Simulation summary

The Nb_Ge defect (site 2 of 2) in Ge3N4 (P31c) (1-in-12 replacement) was studied in r²SCAN+D3(BJ), where its M_tot per cell equals 1 μB and its maximum site-projected spin moment equals 0.470 μB.
A (1 0 0)-oriented surface of BaMg2AgGa (I4mm) (thickness t = 4.7 Å) was studied in DFT-HSE06, where its calculated band-gap energy equals 0.00 eV.